Task: estimate the r²SCAN result for WCaON2 (P2_1).
Answer: calculated density 7.33 g cm⁻³, formation energy with respect to competing phases -8 meV/atom and cohesive energy 6.07 eV per atom

Task: estimate the r²SCAN result for δ′-Ti2N.
Answer: ratio of the second-largest to the largest principal plasma energy 1, flat-surface solar absorptance 43 %, light transmittance τv of a layer of thickness 10 nm under daylight illumination 23 %, −Re(ε)/Im(ε) at a wavelength of 633 nm 0.01, 633 nm reflectivity 54 % and absolute reflectance anisotropy between polarizations at 633 nm 5 points